| Formula | Symmetry | System | Functional | Remark | Result |
|---|---|---|---|---|---|
| BaMgAgGa | R3m | - | r2SCAN meta-GGA | - | V/N 28.4 Å^3/atom |
| Y4Ga2O | I4/mmm | (100) surface, 6.7 Å film | DFT-LDA | - | N(E) within ~0.2 eV of EF 1.031 states/eV per atom |
| Ge2SnN4 | R3m | - | DFT (PBEsol) | - | polycrystalline shear modulus in the Voigt-Reuss-Hill approximation 125.3 GPa; VRH-averaged elastic modulus E 312.4 GPa; elastic constant C11 399.9 GPa; elastic constant C12 125.0 GPa; elastic constant C13 91.83 GPa; elastic constant C33 431.1 GPa |
| Ca2CuFeO3S | P4/nmm | (100) surface plane, 9.4 Å film | SevenNet-l3i5 (machine-learned potential) | - | surface energy γ 0.71 J m⁻² |
| MgLaSn | I4/mmm | (100) surface plane, 6.8 Å film | SOGGA | doubtful: it includes the strain energy of another functional's geometry | surface energy γ 1.16 J m⁻² |
| Na2ZnPH | P2_1/m | - | DFT (PBEsol) | - | polycrystalline shear modulus in the Voigt-Reuss-Hill approximation 22.36 GPa; VRH-averaged elastic modulus E 55.49 GPa; ν (Hill average) 0.241; polycrystalline P-wave velocity 4.806 km s⁻¹; aggregate shear-wave velocity VS 2.807 km s⁻¹ |
| PNF2 | Cmc2_1 | - | TPSSh | - | calculated largest eigenvalue gap in the neighborhood of the Fermi level 7.247 eV; calculated energy of the lowest unoccupied state relative to the highest occupied state 7.247 eV |
| TaWMo2Se8 | P-6m2 | Bi substituting for Mo, 1 in 6 | r²SCAN+rVV10 | - | lattice constant a 3.410 Å; c 26.01 Å; ⟨d⟩ from the doped site to its 6 NNs 2.826 Å; relative variation of the volume per atom 3.337 % |
| La3RhPt2In3 | P31m | In-site Sn, 1 in 9 | r2SCAN meta-GGA | - | lattice constant a 7.760 Å; c 4.106 Å; ⟨d⟩ from the doped site to its 12 NNs 3.214 Å; relative variation of the volume per atom -0.077 % |
| CoSn2 | I4/mcm | - | HSEsol | - | N(E) within ~0.4 eV of EF 0.309 states/eV per atom |
| Hf2ZrCN2 | Immm | - | HSE06 hybrid DFT | - | calculated band gap 0.00 eV |
| MnB | Cmcm | C substituting for B, 25% C | r2SCAN meta-GGA | - | N(E) within ~0.4 eV of EF 0.392 states/eV per atom; DOS spin polarization near EF 4.88 %; total magnetic moment per cell 8.133 μ_B; maximum site-projected spin moment 2.185 μ_B |
| CeFe2P2 | I4/mmm | - | MACE-MPA-0 (machine-learned potential) | - | V/N 14.7 Å^3/atom |
| epsilon-titanium(II) oxide | - | Ti-site Ca (6-fold site), 1 in 18 | r2SCAN meta-GGA | - | N(E) within ~0.4 eV of EF 0.183 states/eV per atom |
| lithium zinc orthogermanate | Pmn2_1 | (110) surface plane, 8.2 Å film | DFT-LDA | - | ionization potential 6.34 eV |
| Rh6Mg4InGa | I4/mmm | - | optB88-vdW | - | N(E) within ~0.4 eV of EF 0.462 states/eV per atom |